vdW-DF-cx predicts that a (0 1 0)-oriented NbCoP surface (Pnma, no. 62) (5.4-Å-thick slab) has an E$_{vac}$ − E$_F$ of 4.16 eV.
r2SCAN+rVV10 gives the (100) surface of CoPt3 (I4/mmm) (3.8 Å film) (remark: doubtful: it includes the strain energy of another functional's geometry) an E$_{surf}$ of 2.43 J m-2.
HSE06 hybrid DFT gives a (1 1 0)-oriented Ca$_4$ZnAl surface (P4/mmm, no. 123) (5.2-Å-thick slab) a calculated band gap of 0.00 eV.
r2SCAN+SOC gives neutral H$_{\mathrm{i}}$ in ordered ScP$_{0.5}$As$_{0.5}$ (P4/mmm, no. 123) (supercell size: 32 atoms, reference: pure elements) (remark: doubtful: it includes the strain energy of another functional's geometry) a formation energy E$_f$ of 0.78 eV.
MS-PBEl gives a (1 0 0)-oriented ThOsSi$_3$ surface (I4mm, no. 107) (8.4-Å-thick slab) a D(E) averaged from about 0.2 eV below to about 0.2 eV above E$_F$ of 0.511 states/eV per atom.
r2SCAN+D3(BJ) gives Sn3SiS4Te4 (P1) (remark: doubtful: two programs disagree under rev-vdW-DF2) a lattice parameter a of 7.082 Å and a length of lattice vector b of 7.546 Å.
vdW-DF3-opt2 predicts that neutral Vac$_{\mathrm{Te}}$ (next to 1 Cd and 3 Mg) in Mg$_2$Cd$_3$S$_3$Te$_2$ (Cm, no. 8) (simulation box of 30 atoms) has a calculated largest energy gap near the Fermi level of 0.231 eV and a calculated gap between the highest occupied and lowest unoccupied levels of 0.231 eV.
SevenNet-0 (machine-learned potential) gives a neutral Ti-on-K antisite (site 1 of 2) in K3TiTa2O9 (P-3m1) (30-atom cell, from the pure elements) (remark: doubtful) a formation energy E$_f$ of -3.87 eV.